Computed values

Formula  Space group  Case  Functional  Remark  Result  experiment
Al$_{3}$InAs$_{3}$P  P3m1  -  HSE06  -  calculated energy band gap 1.75 eV  -
CoB  Pnma  -3% biaxial strain in the (010) plane  r2SCAN  -  lowest zone-centre optic mode frequency (negative when imaginary) 206.4 1/cm  -
Au3Sn  P63/mmc  -  revTPSS  doubtful: it relaxed to a cell whose proportions differ from the given one's by over 8%  calculated energy band gap 0.00 eV  -
InSc$_{2}$La$_{2}$N$_{5}$  R3m  -  r²SCAN+D3(BJ)  -  formation enthalpy -1.39 eV/atom  -
AgYSr$_{2}$Se$_{4}$  P2/m  -  HSE06  -  V/N 27.3 A^3/atom  -
MoZr$_{2}$TiN$_{4}$  P3m1  -  HSEsol  doubtful  V/N 10.8 A^3/atom  -
In$_{2}$LiSbTe$_{2}$  I$\bar{4}$m2  under biaxial strain of +1.5% in the (110) plane  HSE06  -  V/N 34.2 A^3/atom  -
Zr2CS  R3m  -  PBEsol  -  lowest zone-centre optic mode frequency (negative when imaginary) 190.6 1/cm  -
NiNbSi  Imma  -  PBEsol  -  calculated energy band gap 0.00 eV  -
ordered Sr$_{0.5}$Ca$_{0.5}$Br  R$\bar{3}$m  -3% axial strain in the [1$\bar{1}$00] direction  HSE06  -  calculated energy band gap 0.00 eV  -
CsCl-type ZnLu  -  -  HISS  -  calculated energy band gap 0.00 eV  -
AlIn$_{2}$P$_{2}$As  I$\bar{4}$m2  at 2 gigapascals  SG4  -  V/N 23.6 A^3/atom  -
Ga6P2AsSb3  P3m1  +3.6% uniaxial strain along [0001]  PET-MAD-S 1.6 (machine-learned potential)  -  total energy per atom referenced to zero strain 10.74 meV/atom; uniaxial stress (tension positive) 3.821 GPa  -
ZnPd$_{2}$Mo  I4/mmm  -  HSE06  -  calculated energy band gap 0.00 eV  -
Rb$_{2}$PoCl$_{6}$  I4/m  -  HSE06  -  formation enthalpy -1.42 eV/atom  -
AlB$_{2}$ (aluminium diboride)  P6/mmm  -  optB86b-vdW  -  formation enthalpy -0.06 eV/atom  formation enthalpy -16 kcal/mol (298 K)
CuPtPd$_{2}$  P4/mmm  -  HSE06  -  V/N 14.3 A^3/atom  -
BaRhIrSi2  I-4m2  -  HSE06  -  calculated energy band gap 0.00 eV  -
ordered Zr$_{1.5}$Ti$_{1.5}$Te$_{2}$  Amm2  +2% [100] uniaxial strain, lateral dimensions fixed  r²SCAN+D3(BJ)  -  average nearest-neighbor distance 2.859 Å; distance from titanium to the closest atom in its first coordination shell 2.828 Å; longest Ti–X distance (X = first-shell neighbor) 3.647 Å  -
Ni2Ga2Al  P-3m1  +0.5% biaxial strain in the (0001) plane  PBEsol+DMFT  -  largest persistent d-electron local moment in the paramagnet 0.032 μB; largest instantaneous d-electron local moment 0.954 μB; mass enhancement m*/m 1.127  -
TiAs$_{2}$O$_{6}$H$_{2}$  P$\bar{3}$  cell parameters taken from TiAs$_{2}$O$_{6}$F$_{2}$  rVV10  -  lowest zone-centre optic mode frequency (negative when imaginary) 92.55 1/cm  -
ordered PbS$_{0.5}$Se$_{0.5}$  C2/m  under biaxial strain of -3% in the (001) plane  PET-OMAD-S (machine-learned potential)  -  total energy per atom referenced to zero strain 12.38 meV/atom; average of the two in-plane principal stresses (tension taken as positive) -2.512 GPa  -
AlCd$_{2}$AsN$_{4}$  Pmn2$_{1}$  -  PET-OMat-S (machine-learned potential)  -  formation enthalpy -0.12 eV/atom  -
BaZrSe3  Cmmm  -  PBEsol  -  V/N 27.9 A^3/atom  -